DFT results

* zinc-blende GaAs (space group F-43m), O on As's site next to a vacancy of Ga, in its lowest form at each charge: HSE Ω_rel at q = 0 -28.5 Å³, rate of change of formation energy with (001) in-plane biaxial tensile strain at charge 0 147 meV/%, dE_f/dε for uniaxial stress ∥ [110] (ε > 0 in tension, q = 0, min. over orientations) 15 meV/%, rate of change of the formation energy with uniaxial-stress tensile strain along [110], q = 0, highest value over orientations 129 meV/%